DFT results

Within PBEsol, Y2VFeO2Se4 (C2/m) is found to have an E_mix (ref. YVOSe2 and YFeOSe2, both C2/m) of -41.25 meV/atom, a Poisson's ratio (Hill) of 0.256, a speed of sound (longitudinal, polycrystalline) of 5.352 km/s, a speed of sound (shear waves, polycrystal) of 3.067 km/s and a Debye temperature derived from elastic moduli of 400.7 K.